Computed values

HgSnBi2, (11-20) film, about 9 Å thick ({110} on the underlying cubic axes), with Mg for the outermost Hg; DFT-PBEsol; work function 4.17 eV
face-centered cubic Ir, (311) surface, 13.9 Å film; DFT (LDA); density of states within about 0.2 eV of the Fermi level 1.142 states/eV per atom
Cd3Zn2S5 (space group C2); DFT-HSE06; computed smallest direct gap 2.453 eV
tetragonal Rh4ZnGe2 (space group No. 123), lithium replacing zinc, 1 in 4; DFT-r2SCAN; lattice constant a 4.129 Å; lattice constant c 5.825 Å; mean distance from the doped site to its 8 nearest neighbours 2.551 Å; change in volume per atom -0.796 %
orthorhombic MgY2O4 (space group No. 74), hafnium replacing yttrium (6-fold site), 1 in 8; DFT-HSE06 (remark: doubtful); net spin moment of the cell 0.000 μB; largest spin moment on one atom 0.000 μB
monoclinic Zr2CoGe2 (space group No. 12), hafnium replacing zirconium (15-fold site), 25% Hf; DFT (LDA); density of states within about 0.4 eV of the Fermi level 0.673 states/eV per atom
InGaN2, (100) film, about 8 Å thick ({11-20} on the underlying hexagonal axes); DFT-r2SCAN; electron affinity 4.57 eV
perovskite NaFeF3, (100) surface, 11.3 Å film; DFT-r2SCAN; net magnetic moment 0.80 μB per atom
tetragonal Y3ScIr4 (space group No. 123), (110) surface, 11.6 Å film; DFT-PBEsol; work function 3.75 eV
Sn2PtS6, neutral missing sulfur atom (next to 1 Pt and 2 Sn) in a sheet, 27-atom cell; HSE12; computed widest gap near the Fermi level 2.065 eV; computed gap between filled and empty levels 2.065 eV
Sr3YZn4 (space group P4/mmm); DFT-r2SCAN; formation energy -0.21 eV per atom
orthorhombic ReMoAu10 (space group No. 44); PET-OMat-S (machine-learned potential); bulk modulus 154 GPa